amorphous HfO2, reaction Hf-O + H2 → Hf-H + H-O of one molecule with one Hf-O bond, at one 1.92 Å bond picked for a low transition state, with the attacked Hf bonded to 7 O, and the leaving O to 2 Hf at an angle of 113° to the bond, in the product | r2SCAN+rVV10 (remark: a learned potential made the glass; other bonds change too; the attacked bond doesn't fully break) | Bader charge on Hf at the site of attack 2.59 e | QTAIM charge of the leaving O atom -1.31 e | partial charge (Bader) on the attacking H of the molecule -0.54 e | QTAIM charge of the transferred H atom 0.64 e
HfSiO₄ (amorphous), reaction Hf-O + HCl → Hf-Cl + H-O of one molecule with one Hf-O bond, at one 2 Å bond picked for a low transition state, with the attacked Hf bonded to 6 O, and the leaving O to 1 Si and 1 Hf at an angle of 164° to the bond, in the product | r2SCAN+rVV10 (remark: a learned potential made the glass; other bonds change too; the molecule falls apart with no barrier; the attacked bond doesn't fully break) | Bader charge on Hf at the site of attack 2.64 e | QTAIM charge of the leaving O atom -1.45 e | QTAIM charge of the molecule's Cl atom -0.70 e | QTAIM charge of the transferred H atom 0.64 e
HfAl₂O₅ (amorphous), reaction Hf-O + H2O → Hf-OH + H-O of one molecule with one Hf-O bond, at one 3.89 Å bond picked for a low transition state and for a low product, with the attacked Hf bonded to 6 O, and the leaving O to 1 Al and 2 Hf at angles of 64°, 67° and 134° to the bond, before the molecule comes | r2SCAN+rVV10 (remark: a learned potential made the glass) | Bader charge on Hf at the site of attack 2.59 e | QTAIM charge of the leaving O atom -1.45 e
Hf₂Si₂O₅N₂ (amorphous), reaction Hf-N + NH3 → Hf-NH2 + H-N of one molecule with one Hf-N bond, at one 2.38 Å bond picked as typical, with the attacked Hf bonded to 4 O and 2 N, and the leaving N to 2 Si and 2 Hf at angles of 94°, 96° and 141° to the bond, at the transition state | r2SCAN+rVV10 (remark: a learned potential made the glass; other bonds change too; the highest of 2 saddles) | Bader charge on Hf at the site of attack 2.61 e | QTAIM charge of the leaving N atom -1.96 e | QTAIM charge of the molecule's N atom -1.44 e | QTAIM charge of the transferred H atom 0.38 e